{"compound": "thermal Co(iPr-amd)2/O2 ALD process for Co on Co(0001)", "system": "doses: 10 Pa for 2 s then 100 Pa for 10 s, with 5 s purges, iPr-amd: N,N'-diisopropylacetamidinate", "method": "a mean-field microkinetic model on rev-vdW-DF2 (worse than guessing on published processes)", "remark": "this model missed its lab check; the growth of metal is probably false, as such processes give oxides; may miss an oxide, with no Hubbard U; the precursor already loosens a ligand as it lands; the model has no sink for the precursor's carbon, so any that stays limits growth; saturation is unsure, as dense layers rebuild the surface; self-limited growth", "net number of Co atoms deposited per unit area per cycle at 400 °C [atoms/nm²]": 1.4}